Calculations on O 1s core electrons in orthorhombic antiperovskite Ca$_{3}$GeO [Pnma] (reference: IrO2, in space group 136) with DFT (r2SCAN) yield a binding energy with respect to the top of the valence band of 530.54 eV, a XPS binding energy shift of 0.54 eV, a core-level shift in the initial-state approximation of -0.55 eV and a final-state contribution to the core-level shift of 1.09 eV.